r²SCAN+D3(BJ)+SOC predicts that Cd_{Zn} in hexagonal HfPdZn4 in No. 191 (1 of 24 replaced) has a density of states within about 0.4 eV of the Fermi energy of 0.317 states/eV per atom. DFT-r2SCAN gives Sn2Mo2S7Te in Cm a density of states within about 0.4 eV of the Fermi energy of 0.379 states/eV per atom. DFT-PBEsol gives a neutral La vacancy in La2IrNi4Sb3 in P-4m2 (30-atom cell) a density of states within about 0.4 eV of the Fermi energy of 0.934 states/eV per atom. DFT-HSE06 gives As substituting for Te (next to 3 Hf) in a sheet of Hf3SnSe6Te2 (1 in 6) a density of states within about 0.4 eV of the Fermi energy of 0.139 states/eV per atom. rMS-RPBEl gives Hf2S in P63/mmc a density of states within about 0.4 eV of the Fermi energy of 0.446 states/eV per atom. vdW-DF-C09 gives B substituting for Te in Zr5Te4 in I4/m (1 in 12) a density of states within about 0.4 eV of the Fermi energy of 0.735 states/eV per atom. WC gives monoclinic AlInS2 in No. 12 a density of states within about 0.4 eV of the Fermi energy of 0.077 states/eV per atom. DFT-r2SCAN predicts that Ti4AuC2As in P-6m2 has a density of states within about 0.4 eV of the Fermi energy of 0.613 states/eV per atom.